1. Si(100)-(2×1), with one H on each dimer atom, etch step (*O)2(*SiH)SiF + HF(g) → (*O)2SiF2 + *SiH2 (HF breaking the Si-Si dimer bond; O inserted in two of its back bonds), 1.18 nm² cell: r²SCAN+rVV10 (remark: not checked against measurements) initial-state adsorption energy E_ads (negative values indicate binding) -0.30 eV, reaction energy ΔEr from the isolated reactants to the product -1.99 eV
2. solid Sn(C6H11S)4 (C6H11S has SMILES [S-]C1CCCCC1), molecular crystal, space group P42/n, 2 formula units per primitive cell: rev-vdW-DF2 (remark: this method missed its lab check on differences between like compounds; probably too high, as the crystal has no thermal expansion or disorder; a very soft mode may overstate the entropy and pressure) ΔS_subl (T = 298 K, P = 1 bar) 322 J/(mol K)
3. single Ti atom on suspended single-layer 1H-NbS2 with one V_S in the top face, adatom arriving from the upper side, at its relaxed position, 47-atom periodic layer: rev-vdW-DF2 work function on the adatom side of the sheet 5.56 eV
4. amorphous multicomponent oxide with In, Ga and Zn cations in a mole ratio of 4:2:3, Ga atom (bonded to 4 O; 3.16 Å from the defect) at an O vacancy holding one H (charge +1; as H on metal; the missing O was bonded to 1 In, 1 Ga and 1 Zn; nearest metals Ga at 2.0 Å, Zn at 2.0 Å, In at 2.2 Å, In at 3.2 Å and In at 3.3 Å): LAK on r²SCAN geometries (remark: such values missed their lab check; a learned potential made the glass; includes a lasting rearrangement of the glass) ⁷¹Ga quadrupolar coupling constant C_Q -6.2 MHz